{"compound": "bismuth tellurobromide", "space_group": "P6₃mc, No. 186", "method": "r2SCAN+rVV10", "VB1–VB2 splitting [eV]": 0.41}
{"compound": "I₃Cl", "space_group": "Cmc2₁, No. 36", "method": "r2SCAN+rVV10", "VB1–VB2 splitting [eV]": 0.39}
{"compound": "Ca₃SeS₂", "space_group": "P3̄m1, No. 164", "method": "DFT (r2SCAN)", "VB1–VB2 splitting [eV]": 0.00}
{"compound": "CsLiHg₂Br₆", "space_group": "R3̄, No. 148", "method": "r2SCAN+rVV10", "VB1–VB2 splitting [eV]": 0.00}
{"compound": "Au₄SiP₈", "space_group": "I4₁/a, No. 88", "method": "DFT (r2SCAN)", "VB1–VB2 splitting [eV]": 0.06}
{"compound": "K2BePo2", "space_group": "Ibam", "method": "r2SCAN+rVV10", "VB1–VB2 splitting [eV]": 0.00}
{"compound": "Cs₂ZrI₄Br₂", "space_group": "C2/m, No. 12", "method": "r2SCAN+rVV10", "VB1–VB2 splitting [eV]": 0.06}
{"compound": "CaSn(PO₄)₂", "space_group": "P3̄, No. 147", "method": "DFT (r2SCAN)", "VB1–VB2 splitting [eV]": 0.00}
{"compound": "Ta₉O₂₁(AsO₄)", "space_group": "I4̄, No. 82", "method": "DFT (r2SCAN)", "VB1–VB2 splitting [eV]": 0.02}
{"compound": "Ba2InPaO6", "space_group": "Fm-3m", "method": "DFT (r2SCAN)", "VB1–VB2 splitting [eV]": 0.00}
{"compound": "Ca₆Pb₂NF", "space_group": "Fm3̄m, No. 225", "method": "DFT (r2SCAN)", "VB1–VB2 splitting [eV]": 0.00}
{"compound": "KNaTeO₃", "space_group": "P3̄, No. 147", "method": "DFT (r2SCAN)", "VB1–VB2 splitting [eV]": 0.55}
{"compound": "C2H4N4", "space_group": "Cc", "method": "r2SCAN+rVV10", "VB1–VB2 splitting [eV]": 0.03}
{"compound": "vacancy-ordered double perovskite cesium platinum iodide", "method": "r2SCAN+rVV10", "VB1–VB2 splitting [eV]": 0.00}
{"compound": "LiAgHgCl4", "space_group": "Imma", "method": "DFT (r2SCAN)", "VB1–VB2 splitting [eV]": 0.00}
{"compound": "C₁₃H₁₀BrNO₂", "space_group": "P1̄, No. 2", "method": "r2SCAN+rVV10", "VB1–VB2 splitting [eV]": 0.22}
{"compound": "K₃Dy₂YO₆", "space_group": "C2/m, No. 12", "method": "DFT (r2SCAN)", "VB1–VB2 splitting [eV]": 0.00}
{"compound": "Sr₂LaGa₁₁O₂₀", "space_group": "Cm, No. 8", "method": "DFT (r2SCAN)", "VB1–VB2 splitting [eV]": 0.03}
{"compound": "KAg2Be2F7", "space_group": "R32", "method": "DFT (r2SCAN)", "VB1–VB2 splitting [eV]": 0.00}
{"compound": "CuIn₅S₈", "space_group": "C2, No. 5", "method": "DFT (r2SCAN)", "VB1–VB2 splitting [eV]": 0.00}
{"compound": "MgMoO₄·H₂O", "space_group": "P1̄, No. 2", "method": "DFT (r2SCAN)", "VB1–VB2 splitting [eV]": 0.00}
{"compound": "Ca₂CeThAs₄", "space_group": "P2/m, No. 10", "method": "r2SCAN+rVV10", "VB1–VB2 splitting [eV]": 0.00}
{"compound": "rubidium tetrafluoroaluminate", "space_group": "Pmmn, No. 59", "method": "DFT (r2SCAN)", "VB1–VB2 splitting [eV]": 0.00}
{"compound": "ScGaO₃", "space_group": "C2/c, No. 15", "method": "DFT (r2SCAN)", "VB1–VB2 splitting [eV]": 0.33}